Simulation summary

According to r2SCAN meta-GGA, LaY2Mg3Rh2Pt [Amm2] has a single-crystal elastic constant C44 of 27.6 GPa, a single-crystal elastic constant C55 of 42.2 GPa and a single-crystal elastic constant C66 of 40.8 GPa. At the r2SCAN meta-GGA level, Ti3ZnB4 [Pmmm] shows a single-crystal elastic constant C11 of 513 GPa, a single-crystal elastic constant C12 of 101 GPa, a single-crystal elastic constant C13 of 86.3 GPa, a single-crystal elastic constant C22 of 364 GPa, a single-crystal elastic constant C23 of 126 GPa and a single-crystal elastic constant C33 of 328 GPa. At the r2SCAN meta-GGA level, Sc4C2S [Cmcm] shows a single-crystal elastic constant C11 of 271 GPa, a single-crystal elastic constant C12 of 61.6 GPa, a single-crystal elastic constant C13 of 54.9 GPa, a single-crystal elastic constant C22 of 213 GPa, a single-crystal elastic constant C23 of 78.9 GPa and a single-crystal elastic constant C33 of 207 GPa. At the r2SCAN meta-GGA level, SrInF5 [C2/c] shows a single-crystal elastic constant C44 of 37.3 GPa, a single-crystal elastic constant C55 of 64.1 GPa, a single-crystal elastic constant C66 of 32.5 GPa, a single-crystal elastic constant C15 of 5.5 GPa, a single-crystal elastic constant C25 of 16.9 GPa and a single-crystal elastic constant C35 of 3.1 GPa. At the r2SCAN meta-GGA level, ScTi5N6 [C2/m] shows a single-crystal elastic constant C44 of 209 GPa, a single-crystal elastic constant C55 of 208 GPa, a single-crystal elastic constant C66 of 191 GPa, a single-crystal elastic constant C15 of -22.3 GPa, a single-crystal elastic constant C25 of 20.5 GPa and a single-crystal elastic constant C35 of 1.8 GPa. According to r2SCAN meta-GGA, La8Ti [I4/mmm] has a single-crystal elastic constant C11 of 51.0 GPa, a single-crystal elastic constant C12 of 7.8 GPa, a single-crystal elastic constant C13 of 18.2 GPa, a single-crystal elastic constant C33 of 40.6 GPa, a single-crystal elastic constant C44 of 19.1 GPa and a single-crystal elastic constant C66 of 7.6 GPa. According to r2SCAN meta-GGA, TiFe4Al8 [I4/mmm] has a single-crystal elastic constant C11 of 289 GPa, a single-crystal elastic constant C12 of 44.4 GPa, a single-crystal elastic constant C13 of 41.6 GPa, a single-crystal elastic constant C33 of 296 GPa, a single-crystal elastic constant C44 of 68.4 GPa and a single-crystal elastic constant C66 of 82.4 GPa. At the r2SCAN meta-GGA level, RhPdSn2 [Pmc21] shows a single-crystal elastic constant C11 of 139 GPa, a single-crystal elastic constant C12 of 92.6 GPa, a single-crystal elastic constant C13 of 132 GPa, a single-crystal elastic constant C22 of 119 GPa, a single-crystal elastic constant C23 of 106 GPa and a single-crystal elastic constant C33 of 192 GPa. According to r2SCAN meta-GGA, GeSiON2 [P21] has a single-crystal elastic constant C44 of 102 GPa, a single-crystal elastic constant C55 of 74.3 GPa, a single-crystal elastic constant C66 of 70.9 GPa, a single-crystal elastic constant C15 of -17.1 GPa, a single-crystal elastic constant C25 of -5.4 GPa and a single-crystal elastic constant C35 of 0.6 GPa. At the r2SCAN+U level, Fe3(SO4)4·2H2O [P21/c] shows a single-crystal elastic constant C46 of 3.0 GPa. According to r2SCAN meta-GGA, Mg5Rh6Sb [Immm] has a single-crystal elastic constant C11 of 258 GPa, a single-crystal elastic constant C12 of 91.1 GPa, a single-crystal elastic constant C13 of 73.5 GPa, a single-crystal elastic constant C22 of 227 GPa, a single-crystal elastic constant C23 of 95.0 GPa and a single-crystal elastic constant C33 of 252 GPa. According to r2SCAN+U, MnTi2O5 [Cmcm] has a single-crystal elastic constant C11 of 301 GPa, a single-crystal elastic constant C12 of 159 GPa, a single-crystal elastic constant C13 of 117 GPa, a single-crystal elastic constant C22 of 278 GPa, a single-crystal elastic constant C23 of 115 GPa and a single-crystal elastic constant C33 of 263 GPa. At the r2SCAN+rVV10 level, TeO2 [C2/c] shows a single-crystal elastic constant C44 of 16.4 GPa, a single-crystal elastic constant C55 of 37.4 GPa, a single-crystal elastic constant C66 of 18.4 GPa, a single-crystal elastic constant C15 of 8.1 GPa, a single-crystal elastic constant C25 of -5.7 GPa and a single-crystal elastic constant C35 of -13.2 GPa. According to r2SCAN meta-GGA, Mg5RhPt6 [Immm] has a single-crystal elastic constant C44 of 85.9 GPa, a single-crystal elastic constant C55 of 108 GPa and a single-crystal elastic constant C66 of 88.8 GPa. At the r2SCAN meta-GGA level, YbNi2P2 [I4/mmm] shows a single-crystal elastic constant C11 of 264 GPa, a single-crystal elastic constant C12 of 55.5 GPa, a single-crystal elastic constant C13 of 101 GPa, a single-crystal elastic constant C33 of 248 GPa, a single-crystal elastic constant C44 of 99.2 GPa and a single-crystal elastic constant C66 of 58.6 GPa. According to r2SCAN meta-GGA, SiPN3 [P21] has a single-crystal elastic constant C46 of -6.1 GPa. According to r2SCAN meta-GGA, Rb2Li2CeO4 [C2/m] has a single-crystal elastic constant C46 of -2.2 GPa. According to r2SCAN+rVV10, Na3LaY2Te6 [C2/m] has a single-crystal elastic constant C11 of 69.0 GPa, a single-crystal elastic constant C12 of 19.4 GPa, a single-crystal elastic constant C13 of 19.6 GPa, a single-crystal elastic constant C22 of 69.2 GPa, a single-crystal elastic constant C23 of 19.7 GPa and a single-crystal elastic constant C33 of 45.4 GPa. According to r2SCAN meta-GGA, Ba2AuZn7 [P-4m2] has a single-crystal elastic constant C11 of 78.2 GPa, a single-crystal elastic constant C12 of 23.1 GPa, a single-crystal elastic constant C13 of 44.5 GPa, a single-crystal elastic constant C33 of 45.6 GPa, a single-crystal elastic constant C44 of 17.1 GPa and a single-crystal elastic constant C66 of 2.8 GPa. According to r2SCAN meta-GGA, TiRu6Ga5 [Cmmm] has a single-crystal elastic constant C44 of 125 GPa, a single-crystal elastic constant C55 of 116 GPa and a single-crystal elastic constant C66 of 86.1 GPa. According to r2SCAN+rVV10, C10H12La2O16 [P21/c] has a single-crystal elastic constant C46 of -0.5 GPa. According to r2SCAN+rVV10, K3GdBr3Cl3 [R3] has a single-crystal elastic constant C11 of 29.0 GPa, a single-crystal elastic constant C12 of 18.4 GPa, a single-crystal elastic constant C13 of 12.8 GPa, a single-crystal elastic constant C33 of 15.3 GPa, a single-crystal elastic constant C44 of 6.7 GPa and a single-crystal elastic constant C14 of -1.4 GPa. At the r2SCAN meta-GGA level, Zr3NiAu2Zn3 [P-62m] shows a single-crystal elastic constant C11 of 193 GPa, a single-crystal elastic constant C12 of 101 GPa, a single-crystal elastic constant C13 of 130 GPa, a single-crystal elastic constant C33 of 145 GPa and a single-crystal elastic constant C44 of 71.9 GPa. At the r2SCAN+rVV10 level, C4H12N2O8P2Zn2 [P-1] shows a single-crystal elastic constant C24 of 2.4 GPa, a single-crystal elastic constant C25 of 5.1 GPa, a single-crystal elastic constant C26 of 12.7 GPa, a single-crystal elastic constant C34 of -9.1 GPa, a single-crystal elastic constant C35 of 3.6 GPa and a single-crystal elastic constant C36 of 6.8 GPa. According to r2SCAN+rVV10, C7H14O6 [C2] has a single-crystal elastic constant C11 of 52.4 GPa, a single-crystal elastic constant C12 of 14.5 GPa, a single-crystal elastic constant C13 of 9.5 GPa, a single-crystal elastic constant C22 of 37.9 GPa, a single-crystal elastic constant C23 of 11.6 GPa and a single-crystal elastic constant C33 of 18.2 GPa. At the r2SCAN meta-GGA level, KYbS2 [R-3m] shows a single-crystal elastic constant C11 of 91.1 GPa, a single-crystal elastic constant C12 of 23.6 GPa, a single-crystal elastic constant C13 of 26.1 GPa, a single-crystal elastic constant C33 of 74.6 GPa, a single-crystal elastic constant C44 of 27.5 GPa and a single-crystal elastic constant C14 of 9.9 GPa. According to r2SCAN meta-GGA, Sr5In2Bi [I4/mcm] has a single-crystal elastic constant C11 of 47.5 GPa, a single-crystal elastic constant C12 of 13.3 GPa, a single-crystal elastic constant C13 of 19.9 GPa, a single-crystal elastic constant C33 of 28.2 GPa, a single-crystal elastic constant C44 of 19.2 GPa and a single-crystal elastic constant C66 of 21.9 GPa. According to r2SCAN meta-GGA, LaZr9O20 [P1] has a single-crystal elastic constant C24 of 31.2 GPa, a single-crystal elastic constant C25 of -1.1 GPa, a single-crystal elastic constant C26 of -23.7 GPa, a single-crystal elastic constant C34 of -19.0 GPa, a single-crystal elastic constant C35 of 43.7 GPa and a single-crystal elastic constant C36 of -11.7 GPa. According to r2SCAN meta-GGA, Sc6Ga2Al [Immm] has a single-crystal elastic constant C11 of 130 GPa, a single-crystal elastic constant C12 of 41.2 GPa, a single-crystal elastic constant C13 of 44.6 GPa, a single-crystal elastic constant C22 of 129 GPa, a single-crystal elastic constant C23 of 47.2 GPa and a single-crystal elastic constant C33 of 131 GPa. According to r2SCAN meta-GGA, Bi6CrO12 [R-3] (remark: elastically unstable) has a single-crystal elastic constant C15 of -1.5 GPa. At the r2SCAN+U level, CoGa2GeO6 [C2/c] shows a single-crystal elastic constant C11 of 308 GPa, a single-crystal elastic constant C12 of 109 GPa, a single-crystal elastic constant C13 of 129 GPa, a single-crystal elastic constant C22 of 295 GPa, a single-crystal elastic constant C23 of 135 GPa and a single-crystal elastic constant C33 of 344 GPa. At the r2SCAN meta-GGA level, TaCoB2 [Pnma] shows a single-crystal elastic constant C44 of 230 GPa, a single-crystal elastic constant C55 of 165 GPa and a single-crystal elastic constant C66 of 222 GPa.